Simulation summary

Calculations on Ag8Au (I4/mmm) with r2SCAN+rVV10 yield an elongation of the equilibrium morphology of 1, a particle flatness (Wulff model) of 1, a percentage area of the main crystallographic form in the equilibrium habit of 50 %, a Wulff-averaged surface energy of 1.259 J/m2, a ΔEf (5 nm particle) of 0.139 eV/atom and a degree of sphericity of the equilibrium crystal habit of 0.95.
Calculations on Bi2Na5Rb (#71) with r2SCAN+rVV10 yield an elongation of the equilibrium morphology of 1.06, a particle flatness (Wulff model) of 1.1, a percentage area of the main crystallographic form in the equilibrium habit of 22 %, a Wulff-averaged surface energy of 0.32 J/m2, a ΔEf (5 nm particle) of -0.341 eV/atom and a degree of sphericity of the equilibrium crystal habit of 0.95.
Calculations on Er4SiSe3 (I4/mmm) with r2SCAN+rVV10 yield an elongation of the equilibrium morphology of 1.05, a particle flatness (Wulff model) of 1, a Wulff-averaged surface energy of 0.89 J/m2, a ΔEf (5 nm particle) of -1.641 eV/atom, a degree of sphericity of the equilibrium crystal habit of 0.82 and an area fraction of {001} facets in the Wulff shape of 29.9 %.
With r2SCAN+rVV10, we obtain for Ba8Bi4O3 (#139) an elongation of the equilibrium morphology of 1, a particle flatness (Wulff model) of 1.58, a percentage area of the main crystallographic form in the equilibrium habit of 42 %, a Wulff-averaged surface energy of 0.481 J/m2, a ΔEf (5 nm particle) of -1.643 eV/atom and a degree of sphericity of the equilibrium crystal habit of 0.88.
With DFT (r2SCAN), we obtain for Eu2SiO4 (P21/c) an elongation of the equilibrium morphology of 1.023, a particle flatness (Wulff model) of 1.01, a percentage area of the main crystallographic form in the equilibrium habit of 28 %, a Wulff-averaged surface energy of 0.81 J/m2, a ΔEf (5 nm particle) of -3.140 eV/atom and a degree of sphericity of the equilibrium crystal habit of 0.93.
With r2SCAN+rVV10, we obtain for AgKPr2S4 (#63) an elongation of the equilibrium morphology of 1.039, a particle flatness (Wulff model) of 1.05, a percentage area of the main crystallographic form in the equilibrium habit of 52 %, a Wulff-averaged surface energy of 0.63 J/m2, a ΔEf (5 nm particle) of -1.692 eV/atom and a degree of sphericity of the equilibrium crystal habit of 0.88.
With r2SCAN+rVV10, we obtain for chalcopyrite AuInTe2 an elongation of the equilibrium morphology of 1.29, a particle flatness (Wulff model) of 1, a Wulff-averaged surface energy of 0.33 J/m2, a ΔEf (5 nm particle) of -0.154 eV/atom and a degree of sphericity of the equilibrium crystal habit of 0.915.
Calculations on BaSe3Y2 (#164) with r2SCAN+rVV10 yield an elongation of the equilibrium morphology of 1.01, a particle flatness (Wulff model) of 1, a Wulff-averaged surface energy of 0.628 J/m2 and a ΔEf (5 nm particle) of -1.995 eV/atom.
With DFT (r2SCAN), we obtain for Ca4Ir8P7 (P21/m) an elongation of the equilibrium morphology of 1.01, a particle flatness (Wulff model) of 1.07, a percentage area of the main crystallographic form in the equilibrium habit of 15 %, a Wulff-averaged surface energy of 1.277 J/m2, a ΔEf (5 nm particle) of -0.835 eV/atom and a degree of sphericity of the equilibrium crystal habit of 0.96.
With DFT (r2SCAN), we obtain for La2Ru (Pnma) an elongation of the equilibrium morphology of 1.13, a particle flatness (Wulff model) of 1.05, a percentage area of the main crystallographic form in the equilibrium habit of 23 %, a Wulff-averaged surface energy of 0.82 J/m2, a ΔEf (5 nm particle) of -0.140 eV/atom and a degree of sphericity of the equilibrium crystal habit of 0.95.
Calculations on N4TaY3 (#65) with DFT (r2SCAN) yield an elongation of the equilibrium morphology of 1.1, a particle flatness (Wulff model) of 1.01, a percentage area of the main crystallographic form in the equilibrium habit of 69 %, a Wulff-averaged surface energy of 1.204 J/m2, a ΔEf (5 nm particle) of -1.594 eV/atom and a degree of sphericity of the equilibrium crystal habit of 0.81.
Calculations on 1T-zirconium diselenide (#164) with r2SCAN+D4 yield an elongation of the equilibrium morphology of 1, a particle flatness (Wulff model) of 4.9, a percentage area of the main crystallographic form in the equilibrium habit of 67 %, a Wulff-averaged surface energy of 0.27 J/m2, a ΔEf (5 nm particle) of -1.494 eV/atom and a degree of sphericity of the equilibrium crystal habit of 0.63.
Calculations on cubic dititanium carbide with DFT (r2SCAN) yield an elongation of the equilibrium morphology of 1, a particle flatness (Wulff model) of 1, a percentage area of the main crystallographic form in the equilibrium habit of 69 %, a Wulff-averaged surface energy of 2.185 J/m2, a ΔEf (5 nm particle) of -0.504 eV/atom and a degree of sphericity of the equilibrium crystal habit of 0.90.
Calculations on BiTeZr3 (#11) with r2SCAN+rVV10 yield an elongation of the equilibrium morphology of 1.16, a particle flatness (Wulff model) of 1.27, a percentage area of the main crystallographic form in the equilibrium habit of 28 %, a Wulff-averaged surface energy of 1.16 J/m2, a ΔEf (5 nm particle) of -0.443 eV/atom and a degree of sphericity of the equilibrium crystal habit of 0.91.
Calculations on Ca3Mn2O7 (Cmc21) with DFT (r2SCAN) yield an elongation of the equilibrium morphology of 1.06 and a percentage area of the main crystallographic form in the equilibrium habit of 40 %.
With DFT (r2SCAN), we obtain for HfN4Sc4 (#87) an elongation of the equilibrium morphology of 1, a particle flatness (Wulff model) of 1.08, a percentage area of the main crystallographic form in the equilibrium habit of 63 %, a Wulff-averaged surface energy of 1.50 J/m2, a ΔEf (5 nm particle) of -1.722 eV/atom and a degree of sphericity of the equilibrium crystal habit of 0.83.
With r2SCAN+rVV10, we obtain for Ag2LaMg4 (#136) an elongation of the equilibrium morphology of 1.04, a particle flatness (Wulff model) of 1, a Wulff-averaged surface energy of 1.037 J/m2, a ΔEf (5 nm particle) of -0.012 eV/atom and a degree of sphericity of the equilibrium crystal habit of 0.96.
Calculations on Li5Ba2Cd12 (R-3m) with r2SCAN+rVV10 yield an elongation of the equilibrium morphology of 1, a particle flatness (Wulff model) of 1.02, a percentage area of the main crystallographic form in the equilibrium habit of 21 %, a Wulff-averaged surface energy of 0.77 J/m2, a ΔEf (5 nm particle) of -0.124 eV/atom and a degree of sphericity of the equilibrium crystal habit of 0.98.
Calculations on orthorhombic molybdenum nickel boride with DFT (r2SCAN) yield an elongation of the equilibrium morphology of 1.01, a particle flatness (Wulff model) of 1.05, a percentage area of the main crystallographic form in the equilibrium habit of 48 %, a Wulff-averaged surface energy of 3.23 J/m2, a ΔEf (5 nm particle) of -0.244 eV/atom and a degree of sphericity of the equilibrium crystal habit of 0.95.
With r2SCAN+rVV10, we obtain for GaHf2 (#140) an elongation of the equilibrium morphology of 1, a particle flatness (Wulff model) of 1.05, a Wulff-averaged surface energy of 2.23 J/m2, a ΔEf (5 nm particle) of -0.146 eV/atom, a degree of sphericity of the equilibrium crystal habit of 0.97 and an area fraction of {001} facets in the Wulff shape of 2.1 %.
Calculations on HfMoV (#74) with DFT (r2SCAN) yield an elongation of the equilibrium morphology of 1, a particle flatness (Wulff model) of 1.01, a Wulff-averaged surface energy of 2.62 J/m2, a ΔEf (5 nm particle) of 0.202 eV/atom and a degree of sphericity of the equilibrium crystal habit of 0.97.
Calculations on CaCuO2 (P4/mmm) with DFT (r2SCAN) yield an elongation of the equilibrium morphology of 1, a particle flatness (Wulff model) of 1.39, a percentage area of the main crystallographic form in the equilibrium habit of 38 %, a Wulff-averaged surface energy of 1.24 J/m2, a ΔEf (5 nm particle) of -1.889 eV/atom and a degree of sphericity of the equilibrium crystal habit of 0.94.
With r2SCAN+rVV10, we obtain for In2NSr4 (#141) an elongation of the equilibrium morphology of 1.13, a particle flatness (Wulff model) of 1, a percentage area of the main crystallographic form in the equilibrium habit of 30 %, a Wulff-averaged surface energy of 0.749 J/m2, a ΔEf (5 nm particle) of -0.497 eV/atom and a degree of sphericity of the equilibrium crystal habit of 0.96.
With r2SCAN+rVV10, we obtain for As4In2SnZn (#121) an elongation of the equilibrium morphology of 1.05, a particle flatness (Wulff model) of 1, a percentage area of the main crystallographic form in the equilibrium habit of 52 %, a Wulff-averaged surface energy of 0.767 J/m2, a ΔEf (5 nm particle) of -0.136 eV/atom and a degree of sphericity of the equilibrium crystal habit of 0.94.